According to HSEsol, a nanosheet of MnBi2S4 has an ionization energy of 6.22 eV. At the DFT (PBE) level, a nanosheet of Bi3SbTe6 shows an ionization energy of 5.34 eV. According to DFT-LDA, a nanosheet of SnSSe (remark: doubtful) has an ionization energy of 6.15 eV. At the PBE+D3 level, a nanosheet of CdI2 shows an ionization energy of 6.31 eV. According to DFT (PBE), a sheet of TiZr2S6 (+2.4% uniaxial strain in its plane, at right angles to a shortest lattice vector, other dimensions held) has an ionization energy of 6.20 eV. At the PW91 level, a nanosheet of GeSe shows an ionization energy of 4.75 eV. At the LAK level, a nanosheet of GaSe shows an ionization energy of 6.04 eV. At the PBE+D3(BJ) level, a nanosheet of Tl2AlGaSe2Te2 (remark: doubtful) shows an ionization energy of 5.47 eV. According to DFT (PBE), a sheet of W2TeSe3 (remark: doubtful) has an ionization energy of 5.17 eV. According to DFT (PBE), a nanosheet of PbO (in-plane uniaxial ε = +2.4%, ⊥ shortest lattice translation, other dimensions kept constant) has an ionization energy of 4.70 eV. At the DFT (PBEsol) level, a nanosheet of SbAsSeTe2 shows an ionization energy of 4.88 eV. At the r2SCAN meta-GGA level, a sheet of BiSbTe3 (+4.5% biaxial strain in its plane) (remark: doubtful) shows an ionization energy of 5.64 eV. According to HSE06@PBE, a nanosheet of Ga2SeS (remark: doubtful) has an ionization energy of 6.68 eV. According to DFT (PBEsol), a sheet of ScSbSTe2 has an ionization energy of 5.01 eV. At the DFT (PBEsol) level, a nanosheet of Mo2SSe3 (uniaxial strain of -1.5% parallel to the shortest primitive vector) (remark: doubtful) shows an ionization energy of 5.30 eV. At the DFT (PBEsol) level, a nanosheet of HfZrS4 (under an in-plane biaxial strain of +1.5%) shows an ionization energy of 6.43 eV.